* scandium indium aluminum oxide Sc₂InAlO₆ (R3), ordered, space group R3, 54% unlike pairs: rSCAN (remark: doubtful: it includes the strain energy of another functional's geometry) energy per atom referenced to the R3-ordered phase with 46% unlike pairs 5.606 meV atom⁻¹
* scandium gallium aluminum oxide ScGa₂AlO₆ (R3), ordered, space group R3, 50% unlike pairs: revPBE (remark: doubtful: it includes the strain energy of another functional's geometry) energy per atom referenced to the R3-ordered phase with 46% unlike pairs -0.437 meV atom⁻¹
* cadmium zinc tin oxide CdZnSn₂O₆ (R3), ordered, space group R3, 100% unlike pairs: r2SCAN+rVV10 energy per atom referenced to the R3-ordered phase with 46% unlike pairs -1.384 meV atom⁻¹
* Li2NbBiO6 (R3), R3 order with 23% unlike pairs: hybrid DFT (HSE06) (remark: doubtful: it includes the strain energy of another functional's geometry) energy per atom referenced to the R3-ordered phase with 46% unlike pairs 96.95 meV atom⁻¹